Simulation summary

* gas-phase NS homolysis to N and S: r2SCAN-D4//ωB97X-D3(BJ) (remark: not checked against measurements) BDE(0 K) 4.82 eV
* TaFCl3 + F channel of gas-phase TaF2Cl3 dissociation: PBE0-D3(BJ)//ωB97X-D3(BJ) (remark: not checked against measurements) BDE(0 K) 5.45 eV